formula; space group; method; shear modulus [GPa]; Young's modulus [GPa]
Rh2BaGe4S6; #61; r2SCAN; 49; 123
Ca6Rb2Si4O15; #13; r2SCAN; 58; 144
PdNb8Ti7C16; #2; r2SCAN; 182; 449
Sn2Pd4K; #140; r2SCAN; 20; 56
cubic Laves phase W2Zr; -; r2SCAN; 93; 245
AlInZnS4; #82; r2SCAN+rVV10; 25; 64
K2Cs2TeO5; #136; r2SCAN; 18; 48
Pr2UN3; C2/m; r2SCAN+rVV10; 95; 239
Ga3ZnZr3; #63; r2SCAN; 71; 178
CuZr5Sb3; #193; r2SCAN+rVV10; 77; 192
TlTe2; #63; r2SCAN+rVV10; 11; 29
Bi5AgS8; #216; r2SCAN+rVV10; 8; 23
Rb2GeTeO6; #74; r2SCAN; 77; 192
Na6MgTi3Si2O8(PO4)4; P1; r2SCAN+rVV10; 60; 150
Pd16CrSi15; #8; r2SCAN; 58; 155
InCo2Th2; #127; r2SCAN+rVV10; 36; 97